Simulation summary

DFT-r2SCAN run on interstitial H at the asymmetric 52.2° grain boundary (3 -4 0)/(2 -11 10) (Σ75) in bcc Mo, site ranked 1 of 210 from the most stable by a learned potential, 0.67 solute atoms per nm² (remark: not checked against measurements) finished: segregation energy from its most stable site in bulk Mo (negative if bound) = -0.93 eV